Calculated properties

When TiMg2 (space group P6/mmm) is calculated with MACE-MPA-0 (machine-learned potential), the lowest optical-branch frequency at the BZ center (negative for an imaginary mode) is -32.71 cm⁻¹. When Zr2Sn (space group P4/nmm) is calculated with HSE12s, the volume per atom is 22.9 Å³/atom. We ran vdW-DF3-opt2 on Mo2TiSi2C5 (space group P3m1) and found that its volume per atom is 11.8 Å³/atom. When Zn6SSe4Te (space group P3m1) is calculated with r2SCAN+rVV10, the electron band mass is 0.14 m_e.